DFT results

(2×1)-reconstructed Si(100) carrying one H on every dimer atom, etch step (*Si)2(*SiH)SiH + H2(g) → (*Si)(*SiH)SiH2 + *SiH (H2 breaking the Si-Si back bond), 1.18 nm² cell / r2SCAN+rVV10 (remark: not checked against measurements) / adsorption energy before reaction (negative if bound) -0.04 eV / reaction energy ΔEr from the isolated reactants to the product 0.57 eV